Task: estimate the r²SCAN result for AlAs₃GaIn₂Sb (space group Pmm2, orthorhombic).
Answer: enthalpy of mixing ΔH_mix from the Pmm2 end members In₂Ga₂As₃Sb and In₂Al₂As₃Sb -9.356 meV/atom